Calculated properties

Within DFT (PBE), monoclinic GeSiN2O (space group Cm) (-1% axial strain in the [100] direction) (remark: doubtful) is found to have a hole conductivity effective mass (directional harmonic mean) of 2.977 mₑ.
Within rSCAN, orthorhombic HfGe2SiO8 (space group Imm2) (at a pressure of 4 GPa) is found to have a hole conductivity effective mass (directional harmonic mean) of 1.502 mₑ.
orthorhombic NaLaZr2O6 (space group Pmma) was studied in DFT (PBE) (remark: doubtful), where its hole conductivity effective mass (directional harmonic mean) equals 1.161 mₑ.
rhombohedral Li7SbO6 (space group R3) ([1-100], [11-20] shear strain component = +1.2%) was studied in DFT (PBEsol) (remark: doubtful), where its hole conductivity effective mass (directional harmonic mean) equals 4.481 mₑ.
KScZr2O6 (space group Amm2) was studied in DFT (PBEsol), where its hole conductivity effective mass (directional harmonic mean) equals 1.780 mₑ.
tetragonal HfGeO4 (space group P-4m2) was studied in DFT-LDA (remark: doubtful), where its hole conductivity effective mass (directional harmonic mean) equals 1.628 mₑ.
Within GLLB-SC, cubic RbPbBr3 (at the lattice parameters of CsPbBr3) is found to have a hole conductivity effective mass (directional harmonic mean) of 0.198 mₑ.
cristobalite-type BPO4 (space group I-4) was studied in DFT-LDA (remark: doubtful), where its hole conductivity effective mass (directional harmonic mean) equals 3.493 mₑ.